Computed values

When the band of the Si-H stretch of SiH bonded to three Si (mixed with the antisymmetric Ge-H stretch of GeH3 bonded to Ge; 2 modes per cell) at the reacting site after the step Ge2H6(g) → GeH3* + GeH3* (at two bonded surface atoms (bare Ge and bare Ge)) on otherwise hydrogen-terminated Si(110) surface (supercell cross-section 1.3 nm²) is calculated with PBEsol (remark: the product may have lower forms), the mean bond length ⟨r⟩ of the stretching bonds is 1.507 angstrom.
When the band of the Si-O stretch of OH bonded to Si (the higher in wavenumber of 2 such; one mode per cell) at the reacting site before the step O-Hf(C5H5)(NMe2)2* → O-HfH(C5H5)(NMe2)* + MeN=CH2 (earlier: HfCp(NMe2)3 binds at O-H and loses NMe2 as HNMe2) on low-cristobalite SiO2(101) (single-silanol coverage: 4.9 nm⁻²) (supercell cross-section 1.6 nm²) is calculated with rev-vdW-DF2, the mean bond length ⟨r⟩ of the stretching bonds is 1.623 angstrom.
We ran r2SCAN+rVV10 on the band of the N-C stretch of CH3 bonded to N (mixed with the N-C stretch of CH2 bonded to C and N; the higher in wavenumber of 2 such; one mode per cell) at the reacting site after the step Hf(NEtMe)4 → Hf(NEtMe)3* + NEtMe* on bare (0001)-oriented β-Si3N4 surface (supercell cross-section 1.5 nm²) (remark: the product may have lower forms) and found that its mean bond length ⟨r⟩ of the stretching bonds is 1.455 angstrom, its longitudinal Cartesian force constant between the bonded atoms is 20.1 eV/Å² and its fraction of the band's vibrational character from the assigned motion is 26 %.
We ran r2SCAN+rVV10 on the band of the Si-O stretch of O bonded to Ga and Si (mixed with the Ga-O stretch of O bonded to Ga and Si; one mode per cell) at the reacting site after the step O-H* + SiH3(NiPr2) → O-SiH3* + HNiPr2 on amorphous InGaZnO4 surface with 6.9 OH groups per nm² (supercell cross-section 1.2 nm²) (remark: one small patch, and a learned potential made the glass; the product may have lower forms) and found that its mean bond length ⟨r⟩ of the stretching bonds is 1.620 angstrom, its longitudinal Cartesian force constant between the bonded atoms is 28.8 eV/Å² and its fraction of the band's vibrational character from the assigned motion is 62 %.